- Y₂NiPt (Pmn2₁): DFT (r2SCAN) mean Bader basin volume (Y) 16.1 Å³, mean Bader basin volume (Ni) 22.5 Å³, mean Bader basin volume (Pt) 30.1 Å³
- C₈H₈Br₂O₂ (P2₁/c): r2SCAN+rVV10 electrons per atom (filled shells, C 2p) 2.7, band centre from the valence band top (filled shells, C 2p) -5.56 eV, electrons per atom (filled shells, H 1s) 0.6, band centre from the valence band top (filled shells, H 1s) -5.65 eV, electrons per atom (filled shells, O 2p) 4.1, band centre from the valence band top (filled shells, O 2p) -4.91 eV
- ScTiIr (P-62m): DFT (r2SCAN) electrons per atom (filled shells, Sc 3d) 1.8, band centre from the Fermi level (filled shells, Sc 3d) -2.09 eV, electrons per atom (filled shells, Ti 3d) 2.9, band centre from the Fermi level (filled shells, Ti 3d) -1.96 eV, electrons per atom (filled shells, Ir 5d) 8.0, band centre from the Fermi level (filled shells, Ir 5d) -3.12 eV
- NiAuZn (P21/m): DFT (r2SCAN) plasma frequency 5.56 eV, rms Fermi velocity 6.08 ×10⁵ m/s, resistivity times mean free path 10.4 ×10⁻¹⁶ Ω m², lowest plasma frequency 5.20 eV, highest plasma frequency 6.02 eV, resistivity times mean free path along best axis 9.08 ×10⁻¹⁶ Ω m²
- SrNiPdGe₂ (I-4m2): DFT (r2SCAN) reflectance (450 nm) 45 %, reflectance (550 nm) 37 %, reflectance (633 nm) 41 %, reflectance (650 nm) 44 %
- Ba₄TiN₄ (P-1): DFT (r2SCAN) bulk modulus 57 GPa
- V2MnFe (P4/mmm): DFT (r2SCAN) electrons per atom (filled shells, V 3d) 3.9, band centre from the Fermi level (filled shells, V 3d) -2.15 eV, electrons per atom (filled shells, Mn 3d) 5.8, band centre from the Fermi level (filled shells, Mn 3d) -2.68 eV, electrons per atom (filled shells, Fe 3d) 6.7, band centre from the Fermi level (filled shells, Fe 3d) -3.24 eV
- Co₃Pt₄Cu (P4/mmm): DFT (r2SCAN) computed band gap 0.00 eV
- Y₂VO₄(AsO₄) (I-4m2): DFT (r2SCAN) bulk modulus 139 GPa
- RbCeAgSe₃ (Cmcm): r2SCAN+rVV10 band centre from the valence band top (filled shells, Ce 4f) -0.65 eV, electrons per atom (filled shells, Se 4p) 4.6, band centre from the valence band top (filled shells, Se 4p) -1.71 eV
- Sc₈Ge₃PSe₄ (R-3m): DFT (r2SCAN) interband ε2 (0.5 eV) 2.3, interband ε2 (0.75 eV) 6.6, interband ε2 (1 eV) 8.3, interband ε2 (1.25 eV) 13, interband ε2 (1.5 eV) 15, interband ε2 (2 eV) 14
- La₄PtZn₃ (P4/mmm): DFT (r2SCAN) shear modulus 21.0 GPa, Young's modulus 56.1 GPa, Poisson ratio 0.34, density 7.57 g/cm³, hydrostatic bulk modulus 57.0 GPa, universal anisotropy index 0.20
- CaNi₉Si₂ (I4₁/amd): DFT (r2SCAN) states at the Fermi level per eV per atom of its element (Ca 3d) 0.17, states at the Fermi level per eV per atom of its element (Ni 3d) 0.95, states at the Fermi level per eV per atom of its element (Si 3p) 0.17
- MgPtSn₂ (P2₁/m), Mössbauer hyperfine parameters of 119Sn: DFT (r2SCAN) isomer shift against CaSnO3 or SnO2 (Sn) 2.06 mm/s, quadrupole splitting (Sn) -0.54 mm/s, field gradient Vzz (Sn) 6.37 ×10²¹ V/m², field gradient's asymmetry (Sn) 0.38
- Ca₂MnRhO₆ (C2/m): DFT (r2SCAN) mean spins with what they induce (Mn) 3.99 μB
- C₂₆H₂₈Cl₂N₄O₂RuS₂ (C2): r2SCAN+rVV10 shifted to the HSE06 gap onset of direct absorption at 1 per μm 3.12 eV, computed onset above band gap 0.11 eV, onset of direct absorption at 10 per μm 3.16 eV, direct absorption at 589 nm 0.00 per μm, efficiency of an ideal solar cell 0.5 μm thick by direct absorption 2.7 %